First-principles data

compound & symmetry & system & functional & remark & result \\
\hline
trigonal ordered TaMoSe2.5Te1.5 & P3m1 & - & rVV10 & - & electronic DOS in a window of about ±0.4 eV centered on the Fermi energy 0.437 states/eV per atom; largest atomic spin magnetic moment 0.000 μ_B \\
hexagonal Y3RhPd2Ga3 & P-62m & - & WC & - & electronic DOS in a window of about ±0.4 eV centered on the Fermi energy 0.688 states/eV per atom \\
hexagonal ordered Ta2Ga0.5Al0.5C & P-6m2 & N substitutional on C (NC), 1/8 substitution & r2SCAN & - & electronic DOS in a window of about ±0.4 eV centered on the Fermi energy 0.334 states/eV per atom \\
tetragonal FePt3 & P4/mmm & Na substitutional on Fe (NaFe), 1/8 substitution & PBEsol & - & electronic DOS in a window of about ±0.4 eV centered on the Fermi energy 0.886 states/eV per atom; spin polarisation of the electronic states near the Fermi level -3.04 %; net magnetic moment of the simulation cell (spin only) 4.4 μ_B; largest atomic spin magnetic moment 3.314 μ_B \\
triclinic Ta3WTi2C6 & P-1 & neutral Ta vacancy defect (VTa) (site 1 of 2), 24-atom supercell & HSE06 & - & electronic DOS in a window of about ±0.4 eV centered on the Fermi energy 0.215 states/eV per atom \\
cubic Cu6ZnO8 & Fm-3m & Mg substitutional on Zn (MgZn), 1/4 substitution & N12 & - & electronic DOS in a window of about ±0.4 eV centered on the Fermi energy 0.472 states/eV per atom \\
hexagonal Y2PdAs2 & P63mc & Pt substitutional on Pd (PtPd), 1/8 substitution & r2SCAN & doubtful & electronic DOS in a window of about ±0.4 eV centered on the Fermi energy 0.184 states/eV per atom \\
rhombohedral Nb2VN3 & R32 & neutral vanadium vacancy defect (Va_{V}), 24-atom supercell & r2SCAN & - & electronic DOS in a window of about ±0.4 eV centered on the Fermi energy 0.253 states/eV per atom \\